## tetragonal Sn6Au3La2 in I4mm
r2SCAN results
volume-specific absorption cross-section σ_abs/V of a small sphere in H₂O (400–700 nm): 15 μm²/μm³
volume-specific absorption cross-section σ_abs/V of a small sphere in H₂O (700–1350 nm): 4.7 μm²/μm³

## hexagonal InPt2La in P63/mmc
r2SCAN results
volume-specific absorption cross-section σ_abs/V of a small sphere in H₂O (400–700 nm): 22 μm²/μm³
volume-specific absorption cross-section σ_abs/V of a small sphere in H₂O (700–1350 nm): 5.8 μm²/μm³

## tetragonal La2AsS in P4/mmm
r2SCAN+rVV10 results
volume-specific absorption cross-section σ_abs/V of a small sphere in H₂O (400–700 nm): 11 μm²/μm³
volume-specific absorption cross-section σ_abs/V of a small sphere in H₂O (700–1350 nm): 21 μm²/μm³

## trigonal Hf6ON2 in P-31m
r2SCAN results
volume-specific absorption cross-section σ_abs/V of a small sphere in H₂O (400–700 nm): 15 μm²/μm³
volume-specific absorption cross-section σ_abs/V of a small sphere in H₂O (700–1350 nm): 8.5 μm²/μm³